Computed values

* Ni7Ru (space group Im-3m), on the lattice of Fe7Ru: DFT (PBE) electronic DOS in a window of about ±0.2 eV centered on the Fermi energy 1.688 states/eV per atom, spin polarization near the Fermi level -39.94 %, highest spin magnetic moment among all atomic sites 1.002 Bohr magnetons
* rock-salt zirconium carbide: DFT (PBE) electronic DOS in a window of about ±0.2 eV centered on the Fermi energy 0.153 states/eV per atom, average electron speed at the Fermi level 5.609 10⁵ m/s
* α-LiFeO2-type lithium indium oxide, +2% uniaxial deformation along [001]: PET-OMAD-S (machine-learned potential) (remark: without LO-TO splitting) maximum zone-center phonon frequency (no LO-TO splitting) 563 cm⁻¹
* SnSi4C5 (space group P3m1), +1.5% biaxial strain in the (0001) plane: HSE06@PBE calculated bandgap energy 1.9 eV
* hexagonal FeSe (space group P63/mmc): DFT (PBE) electronic DOS in a window of about ±0.2 eV centered on the Fermi energy 1.106 states/eV per atom, average electron speed at the Fermi level 2.981 10⁵ m/s, spin polarization near the Fermi level -42.99 %, highest spin magnetic moment among all atomic sites 2.287 Bohr magnetons
* In<sub>3</sub>IrV<sub>2</sub> (space group P6<sub>3</sub>/mmc, no. 194): DFT (PBE) total magnetic moment per atom 0.0 μB per atom
* Al2AsNO8 (space group P222): PBE+D3 (remark: doubtful) directionally averaged hole effective mass (harmonic mean) 5.779 m_e
* BeLiP (space group P4/nmm, no. 129), +1% equibiaxial strain in (001): PET-OMAD-S (machine-learned potential) energy difference ΔE with respect to the unstrained lattice 1.292 meV per atom, average in-plane stress (σ<sub>xx</sub> + σ<sub>yy</sub>)/2 (tensile > 0) 1.622 GPa
* In (space group Im-3m): DFT (PBEsol) electronic DOS in a window of about ±0.2 eV centered on the Fermi energy 0.471 states/eV per atom, average electron speed at the Fermi level 14.89 10⁵ m/s, stiffness matrix element C11 41.83 GPa, stiffness matrix element C12 45.10 GPa, stiffness matrix element C44 10.74 GPa
* Zn<sub>2</sub>MnLa (space group P4/mmm, no. 123), -3% uniaxial deformation along [100]: DFT (PBEsol) atomic volume 18 Å^3/atom
* Ni<sub>3</sub>Co<sub>3</sub>Mg<sub>2</sub>C<sub>2</sub> (space group Pmmm, no. 47): DFT-LDA formation energy -0.2 eV atom⁻¹
* Sr2ZrSnO6 (space group P4/mmm): GW (G₀W₀@PBE) calculated minimum direct band gap 4.239 eV
* PbPdAg<sub>2</sub>O<sub>4</sub> (space group I-4m2, no. 119): SevenNet-l3i5 (machine-learned potential) (remark: without LO-TO splitting) maximum zone-center phonon frequency (no LO-TO splitting) 366 cm⁻¹
* Sn<sub>4</sub>Ge<sub>2</sub>HfSiO<sub>16</sub> (space group Fmmm, no. 69), [001], [010] shear strain component = +3.6%: DFT (PBE) directionally averaged hole effective mass (harmonic mean) 2.069 m_e, energy difference ΔE with respect to the unstrained lattice 2.179 meV per atom, tangential stress 1.708 GPa
* CdHgSe2 (space group R3m): r2SCAN meta-GGA formation energy -0.5 eV atom⁻¹
* Zn<sub>2</sub>STe (space group P3m1, no. 156), [1-100], [11-20] shear strain component = +3.38%: HSE06 hybrid DFT calculated minimum direct band gap 1.196 eV
* Pt4GeSi3 (space group Pmc21), +2% uniaxial strain along [010]: optB88-vdW (remark: doubtful: the average over energy may be far from the value at the Fermi level itself, and can even change the other way) electronic DOS in a window of about ±0.4 eV centered on the Fermi energy 0.268 states/eV per atom
* scandium tantalate (space group P-4m2, no. 115), under 3 GPa pressure: DFT (PBE) calculated bandgap energy 2.6 eV
* Ag<sub>9</sub>Ni (space group P-6m2, no. 187): LAK electronic DOS in a window of about ±0.2 eV centered on the Fermi energy 0.381 states/eV per atom, spin polarization near the Fermi level -28.98 %, highest spin magnetic moment among all atomic sites 0.688 Bohr magnetons
* YNa<sub>5</sub>Se<sub>2</sub>S<sub>2</sub> (space group P2<sub>1</sub>, no. 4): DFT (PBEsol) directionally averaged hole effective mass (harmonic mean) 1.832 m_e
* 2H-tin disulfide: GW (G₀W₀@PBE) calculated bandgap energy 2.1 eV; vs measured: band gap 2.2 eV (2H, indirect)
* Ga<sub>7</sub>InTe<sub>3</sub>Se<sub>5</sub> (space group P3m1, no. 156): PBE0@PBE calculated minimum direct band gap 1.450 eV
* SrInMnO4 (space group Pnma): PBE+U total magnetic moment per atom 0.0 μB per atom
* SnGeO<sub>2</sub> (space group P4/nmm, no. 129), +1.5% equibiaxial strain in (001): vdW-DF-cx energy difference ΔE with respect to the unstrained lattice 4.088 meV per atom, average in-plane stress (σ<sub>xx</sub> + σ<sub>yy</sub>)/2 (tensile > 0) 2.655 GPa